formula & symmetry & case & functional & remark & result \\
\hline
BN & F-43m & C on N's site, charge 0, spin 1/2, about C3v symmetry & hybrid DFT (HSE06) & - & net spin on all the B atoms 0.22 electrons; net spin on all the C atoms 0.38 electrons; net spin on all the N atoms 0.40 electrons \\
alpha-quartz SiO$_2$ & P3$_2$21 & B on the Si site, defect charge 0, electron spin 1/2, point symmetry ~C1 & r2SCAN on HSE06 geometries & - & net spin on all the B atoms 0.00 electrons; net spin on all the O atoms 1.01 electrons; net spin on all the Si atoms -0.01 electrons \\
4H-SiC & P63mc & B on Si's site next to a vacancy of C, 4H polytype, charge 0, spin 1/2, on the hexagonal site of C and the quasi-cubic site of Si, about Cs symmetry & PBEsol on HSE06 geometries & - & net spin on all the B atoms 0.01 electrons; net spin on all the C atoms 0.28 electrons; net spin on all the Si atoms 0.71 electrons \\
diamond cubic Si & - & B–Cr complex ($\mathrm{B_{Si}}$–$\mathrm{Cr_{i}}$), q = +1, S = 2, approx. Cs point group & PBEsol on HSE06 geometries & - & net spin on all the B atoms 0.06 electrons; net spin on all the Cr atoms 2.85 electrons; net spin on all the Si atoms 1.10 electrons \\
wurtzite GaN & P63mc & B on Ga's site next to interstitial N, charge +2, spin 1/2, about Cs symmetry & DD-PBE0 on HSE06 geometries & - & net spin on all the B atoms -0.01 electrons; net spin on all the Ga atoms 0.10 electrons; net spin on all the N atoms 0.91 electrons \\
monoclinic HfO2 & P21/c & B on Hf's site, charge +1, spin 1, about C1 symmetry & DD-PBE0 on HSE06 geometries & a lower, rearranged state exists & net spin on all the B atoms 0.00 electrons; net spin on all the Hf atoms -0.05 electrons; net spin on all the O atoms 2.05 electrons \\
alpha-quartz GeO$_2$ & P3$_1$21 & B on the Ge site, spin-1 center in the +1 charge state, symmetry close to C1 & PBEsol on HSE06 geometries & a lower, rearranged state exists & net spin on all the B atoms -0.02 electrons; net spin on all the Ge atoms -0.02 electrons; net spin on all the O atoms 2.05 electrons \\
beta-Si3N4 & P63/m & B on Si's site next to C on Si's site, charge +1, spin 1, about Cs symmetry & hybrid DFT (HSE06) & - & net spin on all the B atoms -0.02 electrons; net spin on all the C atoms 0.00 electrons; net spin on all the N atoms 2.00 electrons; net spin on all the Si atoms 0.02 electrons \\
sinoite (Si$_2$N$_2$O) & - & B–H complex ($\mathrm{B_{Si}}$–$\mathrm{H_{i}}$), defect charge -1, electron spin 1/2, point symmetry ~C1 & hybrid DFT (HSE06) & this charge is never the stable one & net spin on all the B atoms 0.00 electrons; net spin on all the H atoms 0.85 electrons; net spin on all the N atoms 0.08 electrons; net spin on all the O atoms 0.06 electrons; net spin on all the Si atoms 0.00 electrons \\
zinc-blende SiGe & F-43m & B on Ge's site next to a vacancy of Si, an ordered alloy, charge -1, spin 1, about C3v symmetry & PBEsol on HSE06 geometries & the ground state is unsure & net spin on all the B atoms 0.01 electrons; net spin on all the Ge atoms 1.22 electrons; net spin on all the Si atoms 0.77 electrons \\
diamond-cubic Ge & Fd$\bar{3}$m & B–vacancy complex ($\mathrm{B_{Ge}}$–$\mathrm{V_{Ge}}$), expt. lattice, Q = 0, spin state S = 1/2, point symmetry ≈ Cs & PBEsol on HSE06 geometries & sensitive to the k-mesh & net spin on all the B atoms 0.02 electrons; net spin on all the Ge atoms 0.98 electrons \\
MgO & Fm-3m & B on Mg's site, charge 0, spin 1/2, about C3v symmetry & hybrid DFT (HSE06) & - & net spin on all the B atoms 0.66 electrons; net spin on all the Mg atoms 0.05 electrons; net spin on all the O atoms 0.28 electrons \\